Calculated properties

When an oxygen divacancy (VO–VO) in θ-Al2O3 (charge -1, spin 1/2, on the O site with 3 Al at a mean 1.83 Å and the O site with 3 Al at a mean 1.79 Å, about C1 symmetry, nucleus: Al with 3 O at 1.80 to 1.91 Å, 2.97 Å from the atom with the most spin) is calculated with HSE (remark: the isotropic part lacks core polarization), the smallest-magnitude principal value of the ²⁷Al hyperfine tensor is 153 MHz, the intermediate-magnitude principal value of the ²⁷Al hyperfine tensor is 158 MHz and the largest-magnitude principal value of the ²⁷Al hyperfine tensor is 187 MHz.

We ran LC-ωPBE-D3(BJ)/SMD//B3LYP-D4 on aqueous Al-As scission with OH⁻ as the etching species (Al(OH)2(H2O)-AsH2 cluster for AlAs) (3 more waters included explicitly, 1 mol dm⁻³ etchant, proceeds by hydrolysis) (remark: this method missed its lab check; the change with temperature is unreliable; the metal has fewer neighbors than in many solids, so may react far more easily than its film; the metal may hold too few waters; ωB97M-V's barriers on metals are below measured ones) and found that its log10 of the pseudo-first-order Eyring rate constant per bond in s⁻¹ at 80 °C and 1 mol/L etchant is 8.7.

We ran LAK on r2SCAN geometries on a Zn atom (bonded to 4 O; to 5 O without the defect; 2.85 Å from the defect) at interstitial H (charge -1; as a hydroxyl; nearest metals Zn at 2.5 Å, In at 2.6 Å, Zn at 2.9 Å, In at 2.9 Å and Zn at 3.4 Å) in amorphous In-Ga-Zn oxide (In:Ga:Zn = 1:1:4) (remark: such values missed their lab check; a learned potential made the glass; metals trap two of the electrons, and in HSE06 such forms are almost never as stable as charge +1; includes a lasting rearrangement of the glass) and found that its zinc-67 quadrupolar coupling C_Q is -33.3 MHz.

When a substitutional As impurity at the O site (AsO) in bixbyite In2O3 in Ia-3 (total magnetic moment 1 μB for q = +4 and 0 μB for q = +3) is calculated with HSE (remark: it has rearranged away from the named sites; one charge is never the lowest (negative U); the host also self-traps holes; such barriers missed their lab check, and real ones can be far lower), the height of the crossing point above the initial-state minimum in the configuration coordinate diagram, hole capture at q = +3 is 0.08 eV and the Marcus hole-capture barrier, q = +3 is 0.06 eV.

When C–H bond cleavage in chemisorbed CH, leaving C and H adatoms on Ir(100) is calculated with harmonic transition-state theory on rev-vdW-DF2 (remark: this method missed its lab check on barriers), the log10 of the forward rate coefficient in s⁻¹ at 200 °C is 3.5, the log10 of the forward rate coefficient in s⁻¹ at 300 °C is 5.2, the log10 of the forward rate coefficient in s⁻¹ at 400 °C is 6.4 and the log10 of the reverse rate constant in s⁻¹ at 300 °C, per site at unit coverages is 4.9.

When polar orthorhombic (Pca21) HfO2 with La on 6.25% of the cation sites and compensating vacancies on 1.56% of the O sites ((001) film at +1% biaxial strain, one quasi-random Hf30La2O63 cell, lowest unconstrained path found for polarization reversal in 32 formula units) is calculated with r²SCAN (remark: not checked against measurements), the energy barrier for polarization reversal is 35.1 meV per formula unit.

When the reaction Nb-O + HBr → Nb-Br + H-O of one molecule with one Nb-O bond in amorphous-phase Nb2O5 (breaking one 3.39 Å bond, chosen for its low saddle-point energy, between an attacked Nb with 5 O ligands and a leaving O linking 2 Nb at 113° and 134° to the bond) is calculated with r2SCAN on r2SCAN+rVV10 geometries (remark: the same calculation in r2SCAN+rVV10 missed its lab check on reaction energies; a learned potential made the glass; other bonds change too; the search is unsure in glasses with a metal; the molecule falls apart with no barrier; the attacked bond doesn't fully break; counted from a lower form of the glass), the ΔE_rxn (vs. free molecule + empty glass, negative = favourable) is -0.55 eV.

When RuSi in Pm-3m (under a constant hydrostatic tension of 2 GPa, in tension along [111], other stresses relaxed, stress and strain counted from the hydrostatic state) is calculated with r²SCAN (remark: past the first instability in r2SCAN), the deformation enthalpy at 7.5% elongation is 40.0 meV atom⁻¹, the deformation enthalpy at 10% elongation is 67.3 meV atom⁻¹, the deformation enthalpy at 12.5% elongation is 98.7 meV atom⁻¹, the deformation enthalpy at 15% elongation is 132.5 meV atom⁻¹, the deformation enthalpy at 17.5% elongation is 167.5 meV atom⁻¹ and the deformation enthalpy at 20% elongation is 202.8 meV atom⁻¹.

We ran binary-encounter-Bethe (BEB) theory on G0W0 levels//ωB97X-D3(BJ) on gaseous AlI3 (name: aluminium triiodide) (remark: not checked against measurements) and found that its σ_ion (total, electron impact, 70 eV) is 18.7 Å², its σ_ion (total, electron impact, 100 eV) is 16.9 Å², its σ_ion (total, electron impact, 200 eV) is 12.1 Å², its σ_ion (total, electron impact, 500 eV) is 6.53 Å² and its σ_ion (total, electron impact, 1000 eV) is 3.83 Å².

When a Si atom (in SiH3; bonded to 3 H, and to 3 Ta of the surface; one of 2 alike) of the adsorbed product of the step Si2H6 → SiH3* + SiH3* on bare Ta(110) (coverage 0.81 per nm²) is calculated with RPBE ΔSCF on r2SCAN+rVV10 geometries (remark: its lab check passed, but had no case like this; the product may have lower forms), the Si 2p3/2 BE (vs. E_F, one-point calibration to experiment) is 99.50 eV.

When an O atom (of a hydroxyl; neighbours In at 2.19 Å (which has 6 O), In at 2.23 Å (5 O), In at 2.23 Å (5 O); H at 0.986 Å; 0.99 Å from the defect) at interstitial H (charge +1; as a hydroxyl; nearest metals Zn at 2.3 Å, In at 2.6 Å, In at 2.7 Å, In at 2.7 Å and In at 2.8 Å) in amorphous oxide of In and Zn in the atomic ratio 2:1 is calculated with r2SCAN ΔSCF (remark: a learned potential made the glass; the structure isn't a minimum in HSE06; without the cell's charged background, about 0.2 eV higher per unit of positive charge), the XPS chemical shift ΔE_b of the O 1s level relative to its mean in the defect-free film is 1.42 eV.

We ran rev-vdW-DF2 on Rh(100) slab with adsorbed atomic O and found that its net Bader charge of the adsorbate is -0.81 e, its adsorption-induced work function change at a coverage of one adsorbate per 1.16 nm² is 0.07 eV and its largest harmonic frequency of the adsorbed species is 381 cm-1.